ωB97X-D3(BJ) gives the NbBr₅ + SiH(CH₃)₃ → NbHBr₄ + SiBr(CH₃)₃ TS (ligand exchange, gas phase) (singlet path) a breaking Nb–Br bond length of 2.69 Å, a Mayer bond order of the scissile niobium–bromine bond of 0.67, a breaking Si–H bond length of 1.80 Å, a Mayer bond order of the scissile silicon–hydrogen bond of 0.25, a Nb···H separation in the nascent bond of 1.75 Å and a Mayer bond order of the incipient Nb···H bond of 0.63.